Calculated properties

Q: What does GGA-PBEsol give for B20 chromium monogermanide (↑↑ spin arrangement)?
A: The electronic density of states near the Fermi level (within about 0.2 eV) is 0.987 states/eV per atom, the spin polarization ratio near the Fermi energy is 27.30 % and the maximum local spin moment is 0.672 μB.

Task: estimate the HISS result for Co₂NiIrAl₄ (Pmm2).
Answer: electronic density of states near the Fermi level (within about 0.2 eV) 0.182 states/eV per atom, spin polarization ratio near the Fermi energy -3.29 % and maximum local spin moment 1.419 μB

Q: What does GGA-PBEsol give for infinite-layer SrCuO₂ (at p = 4 GPa)?
A: The electronic density of states near the Fermi level (within about 0.2 eV) is 0.174 states/eV per atom and the avg. Fermi velocity vF is 6.826 10⁵ m/s.

Task: estimate the GGA-PBEsol result for Ta₂WMo₆ (C2/m) (+1% [001] uniaxial strain).
Answer: electronic density of states near the Fermi level (within about 0.2 eV) 0.497 states/eV per atom, E(ε) − E(0) 1.537 meV per atom and σ_uniaxial (tensile > 0) 3.126 GPa